Computed values

Crystal	Symmetry	Method	Remark	Mixing enthalpy with respect to P2 LaAlTa₂O₈ and P2 LaAlNb₂O₈ [meV atom⁻¹]
LaAlTaNbO8	P2	HSE06	doubtful: the cell and its end members may not have kept one structure	-2.389